DFT results

Task: estimate the optPBE-vdW result for the Ti_Zr defect (next to 3 C and 3 N) in Zr₂Hf₅C₃N₄ (space group Cm, no. 8) (1 in every 6 substituted).
Answer: D(E) averaged from about 0.4 eV below to about 0.4 eV above EF 0.255 states/eV per atom

Task: estimate the LDA result for Y3Zn2Al3 (space group Cmcm).
Answer: D(E) averaged from about 0.4 eV below to about 0.4 eV above EF 0.714 states/eV per atom

Task: estimate the PBEsol result for In substituting for Mg in Ba2Mg3Zn (space group R-3m) (1 in 12).
Answer: D(E) averaged from about 0.4 eV below to about 0.4 eV above EF 0.863 states/eV per atom

Task: estimate the PBEsol result for the V_Sb (q = 0) defect in USbTe (space group P4/nmm, no. 129) (24-atom supercell).
Answer: D(E) averaged from about 0.4 eV below to about 0.4 eV above EF 2.257 states/eV per atom, spin polarization near EF 86.78 % and largest on-site spin moment 2.325 μ_B

Task: estimate the WC result for Y substituting for Sr in SrPdIn4 (space group P21/m) (1 in 4).
Answer: D(E) averaged from about 0.4 eV below to about 0.4 eV above EF 0.378 states/eV per atom

Q: What does r²SCAN give for the Ta_Sn defect in SnCu₃ (space group P6₃/mmc, no. 194) (1 in every 6 substituted)?
A: The D(E) averaged from about 0.4 eV below to about 0.4 eV above EF is 0.304 states/eV per atom.

Task: estimate the r2SCAN+D3(BJ)-ATM result for a neutral Ag vacancy in Sc2Zr2Ag (space group I4/mmm) (25-atom cell).
Answer: D(E) averaged from about 0.4 eV below to about 0.4 eV above EF 1.242 states/eV per atom

Task: estimate the r²SCAN result for the Pb_Sn defect in Cu3Au-type SnNi₃ (1 in every 8 substituted).
Answer: D(E) averaged from about 0.4 eV below to about 0.4 eV above EF 0.788 states/eV per atom